Simulation summary

When PtAl7 (P-1) is calculated with EAM (force field) (remark: without LO-TO splitting), the highest optical phonon frequency at Γ is 324 1/cm.
We ran DFT (r2SCAN) on Sc2SbAsO6 (R3m) (-0.8% biaxial strain in the (10-10) plane) and found that its calculated lowest direct bandgap is 4.403 eV.
When PbTaP (P4/nmm) is calculated with r²SCAN+SOC, the volume per atom is 20.2 Å³ per atom.
We ran DFT (PBEsol) on zinc-blende beryllium selenide (+2.25% shear strain between [001] and [110]) and found that its energy difference ΔE with respect to the unstrained lattice is 1.794 meV/atom and its tangential stress is 1.511 GPa.